DFT results

Formula & Space group & System & Method & Result \\
\hline
monoclinic LaTiO3 (lanthanum titanium trioxide) & C2/m, no. 12 & - & PBEsol+DMFT & largest screened d-shell local moment in the paramagnetic phase 0.143 μ_B; maximum instantaneous local moment of a d shell 1.286 μ_B; mass enhancement factor 1.284 \\
hexagonal Mo3 Nb1 S4 Se4 & P-6m2, no. 187 & neutral V_Se center (next to 3 Mo), supercell of 36 atoms & PBEsol+DMFT & largest screened d-shell local moment in the paramagnetic phase 0.224 μ_B; maximum instantaneous local moment of a d shell 1.787 μ_B \\